First-principles data

Q: What does r²SCAN give for Se on the O site in β-gallia [C2/m, No. 12] (O sublattice position coordinated by 3 Ga atoms, mean separation 1.91 Å, total spin magnetization 1 μB (charge state +1), 0 μB (charge state 0)) (remark: one charge is never the lowest (negative U); such energies were too low in their lab check)?
A: The E_em^vert (e⁻ capture, initial q = +1) is 1.39 eV.